Calculated properties

DFT (r2SCAN) run on Al2PAsO8 (space group Cmmm) (remark: without LO-TO splitting) finished: highest-frequency Γ mode without LO–TO splitting = 894 cm⁻¹
DFT (r2SCAN) run on CdHg3SSeTe2 (space group Amm2) finished: maximum zone-centre phonon frequency ω_max of the modelled cell = 225.1 cm⁻¹, excess enthalpy over a mechanical mixture of Amm2 Hg4SSeTe2 and Amm2 Cd4SSeTe2 = -1.534 meV per atom
rVV10 run on LuScTe2BrCl (space group Pmm2), (001) in-plane biaxial strain of -3% finished: calculated bandgap = 0.3 eV
DFT (PBEsol) run on BaPdZn2Ge (space group Imm2), at 2 GPa finished: lowest optical-branch frequency at the BZ center (negative for an imaginary mode) = -38.47 cm⁻¹